Calculated properties

| Formula | Symmetry | System | Theory | Result |
|---|---|---|---|---|
| monoclinic Mo3S5Se | #8 | substitutional Cl impurity at the S site (site 3 of 5), 10% Cl | PBE+D3(BJ) | calculated largest Eg near the Fermi energy 0.642 eV; calculated occupied-unoccupied gap 0.000 eV |
| delafossite LuAgO2 | - | substitutional Mn impurity at the Ag site, 1 in 7 | r2SCAN | calculated largest Eg near the Fermi energy 1.116 eV; calculated occupied-unoccupied gap 0.953 eV |
| tetragonal ordered Hf0.5Zr0.5SiO4 | #119 | neutral O self-interstitial, 36-atom cell | HSE06@PBE | calculated largest Eg near the Fermi energy 6.184 eV; calculated occupied-unoccupied gap 6.184 eV |
| trigonal Pb2CdS2Se | #164 | neutral S vacancy, 24-atom cell | HSE06@PBE | calculated largest Eg near the Fermi energy 0.659 eV; calculated occupied-unoccupied gap 0.176 eV |
| KNbO2S | P4mm | Cs substituting for K, 1 in 6 | PBE | calculated largest Eg near the Fermi energy 1.637 eV; calculated occupied-unoccupied gap 1.637 eV |
| tetragonal KAlF4 | #127 | - | PBE0@PBE | calculated largest Eg near the Fermi energy 10.19 eV; calculated occupied-unoccupied gap 10.19 eV |
| MgV2O6 | C2/m | neutral Mg-on-V antisite, 27-atom cell | PBE | calculated largest Eg near the Fermi energy 1.814 eV |
| rhombohedral ordered Ga0.5Al0.5Sb0.5As0.5 | #160 | neutral antisite Al on the Ga sublattice, 28-atom cell | LDA | calculated largest Eg near the Fermi energy 0.306 eV; calculated occupied-unoccupied gap 0.306 eV |